Calculated properties

## OH-terminated amorphous HfO2 (6.7 OH nm⁻²), (cyclopentadienyl)tris(dimethylamido)hafnium adsorbed on a full inhibitor layer of aniline (bound by aniline + OH* → C6H6N* + H2O; 4.2 per nm²), less one molecule per cell,, 1.19 nm² surface unit cell
r2SCAN+rVV10 results
remark: not checked against measurements; one patch of a glass that a learned potential made
energy change on adsorption of the intact molecule (negative if bound): -0.81 eV

## carbon (C) [Fd-3m], brittle cleavage parallel to the (110) crystallographic plane, bulk interplanar distance at the cut d = 1.26 Å
HSE06 on r2SCAN geometries results
remark: not checked against measurements
relaxed work of separation W_sep in the 1×1 surface cell (both surfaces combined): 11.87 J/m^2

## hydrogenated amorphous silicon carbide (SiC:H) with 42% H (modelled as Si40C44H60), reaction Si-CH3 + H2 → Si-H + CH4 of one molecule with one Si-CH3 bond, at one 1.86 Å bond picked as typical, with the attacked Si bonded to 4 C, and the leaving C to 3 H and 1 Si at angles of 107°, 113° and 114° to the bond, before the molecule comes
r2SCAN+rVV10 results
remark: the glass is a bond-switching model
Bader charge on Si at the site of attack: 2.75 e
atoms-in-molecules (AIM) net charge of the leaving carbon: -0.76 e

## Gd-doped layered hexagonal GaN (16.7% of cation sites, layers held flat), wz (0001) in-plane lattice, ε∥ = +1%, 1 SQS, Ga40Gd8N48
HSE06 on r2SCAN+rVV10 geometries results
remark: not checked against measurements
total energy relative to the wurtzite-structure film: 420.3 meV per formula unit

## gas-phase dissociative ionization e⁻ + MoCp2(OMe) → MoCp2 + OCH3⁺ (rearranged) + 2 e⁻
r2SCAN-D4//ωB97X-D3(BJ) results
remark: not checked against measurements
thermodynamic energy threshold E_thr at 0 K: 10.11 eV

## RhF* dissociation to Rh* and F* on Rh(111) at a preadsorbed Si coverage of 15.9 nm⁻², 1.01 nm² surface supercell
optB88-vdW//rev-vdW-DF2 results
remark: this method puts whole depositions too far uphill
reaction energy with each species adsorbed separately: -0.68 eV

## α-quartz silicon(IV) oxide, substitutional As on the Si site next to substitutional C on the O site (As_Si–C_O), charge 0, C1 symmetry, atom: the defect's C, with 1 O, 1 Si and 1 As as neighbours
r²SCAN results
largest principal self-force constant with all other atoms frozen: 48.3 eV/Å²
on-site force constant along the intermediate principal axis (all other atoms fixed): 33.1 eV/Å²
on-site force constant along the softest direction (all other atoms fixed): 7.19 eV/Å²

## interstitial B segregated to the RuAl(110)/WC-structured TaN(0001) interface with Ta termination of the TaN, most stable interstitial site, one solute atom per 1.51 nm², matched at 6:10 surface cells, rotated by 24.7°, TaN strained by 1.6% and -0.5%
r²SCAN results
remark: not checked against measurements; an idealized interface, with no sites tried inside the TaN
energy change on segregation from an interstitial site in bulk RuAl (negative if energetically favourable): -0.79 eV